Calculated properties

According to ωB97X-D3(BJ), gas-phase protolytic ligand exchange between PtCl₂(CO)₂ and (CH₃)₂NNH₂ forming Pt(CH₃N(CH₃)NH)Cl(CO)₂ and HCl has a d(Pt–N) of the new bond in the first product of 1.97 Å, a Pt-N Mayer BO (bond formed, product 1) of 0.83, a Hirshfeld atomic charge of platinum in product 1 of 0.34 e, a new H–Cl bond length in the second product of 1.28 Å and a second-product Mayer bond order for the newly created H–Cl bond of 0.99.